{"compound": "trigonal In4NP3", "space_group": "P3m1, No. 156", "system": "neutral P vacancy (V_P) (site 1 of 3), 32-atom cell, from the pure elements", "method": "PBEsol+D3(BJ)", "remark": "doubtful: it includes the strain energy of another functional's geometry", "energy of formation [eV]": 2.26}
{"compound": "Y2CI2", "space_group": "P-3m1", "method": "r2SCAN+D3(BJ)", "effective mass of electrons [m_e]": 0.47}
{"compound": "rhombohedral Cd3HgS5Zn", "space_group": "R3m, No. 160", "system": "(11-20)-oriented surface, 8.1 Å film", "method": "SOGGA", "CBM depth below vacuum [eV]": 4.33}
{"compound": "monoclinic Cd2Mg2SeTe3", "space_group": "C2, No. 5", "system": "P substitutional on Te (P_Te) (site 2 of 3), 1 in 12", "method": "HSE", "calculated largest gap near EF [eV]": 1.829, "calculated ε(lowest unoccupied) − ε(highest occupied) [eV]": 0.000}